First-principles data

1. vacuum-separated Hf0.5Zr0.5O2 (101) slab containing 5 cation planes and constructed from the tetragonal structure (space group P42/nmc), hkl relative to a 3.6 Å × 3.6 Å × 5.2 Å cell, alternating Hf and Zr cation planes, each surface covered with 5 H2O per 45 Å² cell: LDA on r²SCAN+rVV10 geometries (remark: not checked against measurements; it may have no barrier to the lower form; only metastable) E − E_ref (ref.: bulk monoclinic P21/c with isolated H2O at 0 K) -209.4 meV per cation
2. vacuum-separated HfO2 (100) slab containing 8 cation planes and constructed from the tetragonal structure (space group P42/nmc), indices for (a, b, c) = (3.6, 3.6, 5.2) Å, 4 H2O(ads) per 37 Å² on each side: r²SCAN+rVV10 (remark: not checked against measurements; it may have no barrier to the lower form; only metastable) E − E_ref (ref.: bulk monoclinic P21/c with isolated H2O at 0 K) -22.6 meV per cation, excess energy over the most stable geometry identified for the same slab 13 meV per cation